DFT results

compound & case & functional & largest H-Sn-N angle [degrees] \\
\hline
gaseous SnH3(NHMe) & name: trihydrido(methylamido)tin & ωB97X-D3(BJ) & 111 \\